antipolar orthorhombic (Pbca) Hf₀.₇₅Zr₀.₂₅O₂ doped with 6.25 cat.% Gd, charge-compensated by oxygen vacancies on 1.56% of the O sites, zero external stress, random alloy modelled by one Hf₂₃Zr₇Gd₂O₆₃ SQS
functional: r²SCAN+rVV10
remark: not checked against measurements; 4f levels left out
computed E_gap (counting any defect levels): 4.3 eV

HfO₂(1̄11) (monoclinic, hydroxylated, terminal OH 2.3/nm², bridging OH 2.3/nm²), band of the antisymmetric Hf-O stretch of O bonded to three Hf and Mo (mixed with the Hf-O stretch of O bonded to Hf and Mo; Mo-O stretch of O bonded to three Hf and Mo; one mode per cell) at the reacting site after the step O-H* + MoO2Cl2 → O-MoO2Cl* + HCl, cell area 1.3 nm²
functional: r²SCAN+rVV10
remark: not checked against measurements; the product may have lower forms; less sure, as it couples to atoms that were held
out-of-plane IR intensity per cell: 0.4 km/mol

the sublimation 1/2 Ga2(C4H11OSi)2(CH2SiMe3)4(s) → GaC12H33OSi3(g) (C4H11OSi has SMILES C[Si](C)(C)C[O-], CH2SiMe3 has SMILES C[Si](C)(C)[CH2-]), molecular crystal, space group P-1, 2 formula units per primitive cell
functional: rev-vdW-DF2
remark: this method missed its lab check on differences between like compounds; this functional's sublimation energies depend on the pseudopotentials
sublimation energy at 0 K without ZPE: 170.8 kJ mol⁻¹
ΔH_subl at T = 298 K: 165.7 kJ mol⁻¹

splitting of chemisorbed AlClI₂ into adsorbed AlI₂ and a chlorine adatom on Al-terminated NiAl(100)
functional: rev-vdW-DF2
remark: this method puts whole depositions too far uphill; an adsorbate has partly split
ΔEr (each adsorbed species calculated separately): -0.13 eV

excess Ga atom in non-crystalline Y₂O₃, q = +3, cell-to-cell mean
functional: PBEsol on r²SCAN geometries
remark: not checked against measurements; a learned potential made the glass
migration energy barrier to a distance of 10 Å, referenced to the lowest site: 4.04 eV

Hacac adsorbed on Al/Cu-terminated η2-CuAl(001) (axes b < c < a), Hacac: acetylacetone (enol)
functional: detailed balance with unit sticking on rev-vdW-DF2
remark: this method missed its lab check on binding energies
log10 of the thermal desorption rate constant k_des in s⁻¹ at 200 °C: -5.5
log10 of the thermal desorption rate constant k_des in s⁻¹ at 300 °C: -1.1
log10 of the thermal desorption rate constant k_des in s⁻¹ at 400 °C: 1.9

Ga-Zn-O in the amorphous phase (Ga:Zn at. ratio 1:2), Ga atom (bonded to 4 O; 3.65 Å from the defect) at interstitial H (charge +1; as a hydroxyl; nearest metals Zn at 2.3 Å, Zn at 2.4 Å, Ga at 2.5 Å, Zn at 2.5 Å and Zn at 2.5 Å)
functional: r²SCAN
remark: such values missed their lab check; a learned potential made the glass
nuclear quadrupole coupling constant C_Q of ⁷¹Ga: -20.2 MHz
ηQ: 0.60

Cl-terminated Si₀.₅Ge₀.₅(100)-(2×1) (one Cl per dimer atom), surface Si atom (bonded to Cl and 2 Ge, and to F of the adsorbate; 1.2 Å below the adsorbate-free surface's top heavy atom) beside reacted F2 (split into 2 × F (on Si)), at a coverage of 0.82/nm²
functional: PBEsol ΔSCF on r²SCAN+rVV10 geometries
remark: one random arrangement of the alloy; other products may be lower
Si 2p3/2 BE (vs. E_vac of the adsorbate-free surface, one-point calibration to experiment): 106.97 eV
ΔBE(Si 2p3/2) vs. the substrate peak: 1.61 eV

(0001) face of β-Si₃N₄ bearing 6.0 NH₂ and 6.0 NH per 100 Å², reaction N-H* + BF3 → N-BF2* + HF (first ligand exchange), 1.50 nm² supercell
functional: transition-state theory on HSE06-D3(BJ)//r²SCAN+rVV10 with a ωB97M-V cluster correction
remark: r2SCAN+rVV10 missed its lab check on barriers; a lower path may exist
log10 of the reaction rate per free site (s⁻¹) from the gas phase at 1 Torr and 300 °C: -1.7
log10 of the reaction rate per free site (s⁻¹) from the gas phase at 1 Torr and 400 °C: -1.3
common logarithm of the rate coefficient in s⁻¹ for reaction from the adsorbed state at T = 100 °C: -9.2
common logarithm of the rate coefficient in s⁻¹ for reaction from the adsorbed state at T = 200 °C: -4.6
common logarithm of the rate coefficient in s⁻¹ for reaction from the adsorbed state at T = 300 °C: -1.6
common logarithm of the rate coefficient in s⁻¹ for reaction from the adsorbed state at T = 400 °C: 0.5

Ni (Fm-3m), free-standing 1.8 nm thick (111) film, 9 atomic layers
functional: RPBE on rescaled PBEsol geometries
largest atomic moment, m_max: 0.70 μ_B
min. on-site moment μ_min (negative if antiparallel to μ_max): 0.66 μ_B
signed sum of atomic magnetic moments in the 9-atom cell: 6.12 μ_B

second transition state in the aqueous cleavage of the Si-O bond of Si(OH)3-OAs(OH)2 (a cluster model of arsenic-doped oxide) by water (helped by NH3), 3 further explicit waters, etchant at 1 mol/L, associative path; at this point: Si-O breaks
functional: B3LYP-D4/C-PCM
d(Si–O) for the bond to the leaving group: 2.179 angstrom
imaginary frequency (absolute value): 163 1/cm

zinc blende ZnO co-doped with 16.7% Na and 16.7% In on the cation sites, zero external stress, random alloy modelled by one Zn₃₂Na₈In₈O₄₈ SQS
functional: r²SCAN
remark: not checked against measurements
a-axis length: 4.694 angstrom

the product complex of the gas-phase ligand exchange Ta((CH3)3CN)(N(CH3)2)3 + BCl3 → Ta((CH3)3CN)(N(CH3)2)2Cl + BCl2N(CH3)2, singlet
functional: ωB97X-D3(BJ)
B–N separation for the bond created by the reaction: 1.58 angstrom
Mayer bond order of the B–N bond formed in the reaction: 0.86

In-Ga-Zn oxide (amorphous, 1:4:1 metal atomic ratio), Ga atom (neighbours O at 1.87, 1.88, 2.00 and 2.17 Å; H at 1.68 Å; nearest metal Ga at 2.94 Å; 1.68 Å from the defect) at an O vacancy holding one H (charge 0; as H on metal; the missing O was bonded to 1 In, 1 Ga and 1 Zn; nearest metals In at 1.9 Å, Ga at 1.9 Å, Zn at 2.3 Å, Ga at 3.5 Å and Ga at 3.7 Å)
functional: LAK on r²SCAN geometries
remark: not checked against measurements; a learned potential made the glass; it may ionize in a larger cell; the isotropic part lacks core polarization; this form is never the stable one in HSE06
⁶⁹Ga isotropic HFC constant: 450 MHz
gallium-69 principal hyperfine value of least magnitude: 432 MHz
⁶⁹Ga hyperfine principal value (intermediate in magnitude): 433 MHz
⁶⁹Ga hyperfine tensor eigenvalue of greatest magnitude: 485 MHz

otherwise unpassivated InAs(110) surface, reaction H* + H* → H2(g) (recombinative desorption) at two bonded surface atoms (In-H and As-H), 1.57 nm² surface cell
functional: RPBE//r²SCAN+rVV10
remark: r2SCAN+rVV10 missed its lab check on barriers
activation energy: 1.24 eV
activation energy of the reverse reaction starting from the adsorbed products: 1.55 eV

the gas-phase dissociative ionization e⁻ + Ti(NMe2)3 → Ti(NMe2)2 + NMe2⁺ (rearranged) + 2 e⁻
functional: r²SCAN-D4//ωB97X-D3(BJ)
remark: not checked against measurements
0 K thermochemical threshold energy: 9.40 eV